Calculated properties

r2SCAN+U gives Mg3Ni3MnO8 in R-3m a μ_0M of 0.00 T and a lowest energy among non-FM spin configurations, referenced to FM of -12 meV per magnetic atom.